compound  symmetry  case  functional  result
Ga7NP3Bi3  R3m  -  HSEsol  theoretical band gap 0.00 eV
VTa2Nb2  P-1  -  PBEsol  volume 16.7 Å³/atom
V4Co4SiGe3  P-43m  at 4 GPa  revM11  theoretical band gap 5.84 eV
Sr2HfSe4  Pbam  -  r2SCAN  formation energy -1.99 eV/atom
Pd2In3  P-3m1  +2% uniaxial strain along [11-20]  HSE06  density of states within about 0.2 eV of the Fermi level 0.233 states/eV per atom; energy relative to the unstrained cell 2.479 meV/atom; uniaxial stress, positive in tension 2.172 GPa
In4PSb3  P-4m2  -  r2SCAN+D3(BJ)-ATM  formation energy -0.22 eV/atom
Cd2HgSeTe2  Imm2  -  PBEsol+D3(BJ)  theoretical band gap 0.00 eV
CTi2  P-3m1  -  PBEsol  volume 12.9 Å³/atom